Simulation summary

LiNaO₄PdZn (space group P2/m)
functional: HSEsol
remark: doubtful: the cell and its end members may not have kept one structure
excess enthalpy over a mechanical mixture of P2/m Na₂PdZnO₄ and P2/m Li₂PdZnO₄: 54.91 meV per atom

Al₄Fe₃ (space group C2/m)
functional: DFT (PBEsol)
length of lattice vector a: 9.996 Å
lattice parameter b: 7.430 Å
unit-cell parameter c: 7.667 Å

Cu2CrS4 (space group P-42m), sheet, 2 layers
functional: rVV10
cleavage energy Ecl: 0.40 J/m²

CrW, (001) surface slab, ~12 Å thick, outermost W replaced by V
functional: DFT (PBEsol)
remark: doubtful
E_vac − EF: 3.68 eV

Nb2O5 (space group Pbam)
functional: hybrid DFT (HSE06)
calculated VBM–CBM gap: 3.91 eV
experimental value: Nb2O5 (phase not stated): band gap 3.4 eV (n-type)

NbW (space group Cmmm), (010) surface, 11.3-Å-thick slab
functional: hybrid DFT (HSE06)
remark: doubtful: it includes the strain energy of another functional's geometry
surface energy γ: 2.95 J/m²

AsGaInN (space group Cm)
functional: rev-vdW-DF2
N(E) within ~0.2 eV of EF: 0.135 states/eV per atom

Co₂Y₆Zn (space group Immm)
functional: r²SCAN+SOC
N(E) within ~0.4 eV of EF: 0.975 states/eV per atom

InLaZn₂, (001) surface slab, film thickness ~8 Å, plane indexed on the ordered lattice, Cd replacing the outermost In atoms
functional: DFT (LDA)
N(E) within ~0.2 eV of EF: 0.741 states/eV per atom

Al₈Au (space group I4/mmm), (001) surface, 6.0-Å-thick slab
functional: DFT (PBEsol)
calculated VBM–CBM gap: 0.00 eV

Cl₆IrMgRb (space group P312), (112̄0) surface, 12.5-Å-thick slab
functional: HSEsol+SOC
calculated smallest direct gap: 2.358 eV

NbTi3O8 (space group Cm), neutral O vacancy (site 3 of 8), 36-atom cell
functional: DFT (r2SCAN)
N(E) within ~0.4 eV of EF: 0.472 states/eV per atom

GaS (space group R-3m), Cr substituting for S, 12.5% Cr
functional: optPBE-vdW
net spin magnetic moment per cell: 4 μB
largest local magnetic moment (spin contribution): 3.627 μB

Sc2PbHfO6 (space group R3), Mg substituting for Sc (site 2 of 2), 1 in 8
functional: hybrid DFT (HSE06)
remark: doubtful: it includes the strain energy of another functional's geometry
substitutional energy: 4.36 eV

AsGa₂In₂N₃ (space group R3m)
functional: r²SCAN+SOC
N(E) within ~0.4 eV of EF: 0.064 states/eV per atom

KGeH3 (space group P21/m)
functional: PET-OMAD-S (machine-learned potential)
remark: without LO-TO splitting
maximum zone-center phonon frequency (no LO-TO splitting): 1733 cm⁻¹